Computed values

clean GaN(10-10), reaction GaH(g) → GaH* (adsorption of a growth species), 1.32 nm² cell by RPBE//r²SCAN+rVV10 (remark: not checked against measurements) → adsorption energy (negative if bound) -1.85 eV
AlMe2Cl adsorbed on amorphous SiO2 with 4.1 Si-CH3 per nm², intact molecule, surface coverage 0.69 nm^-2 by RPBE-D3//r²SCAN+rVV10 (remark: not checked against measurements; one small patch, and a learned potential made the glass) → adsorption energy (against half a free [AlMe2Cl]2 molecule) -0.26 eV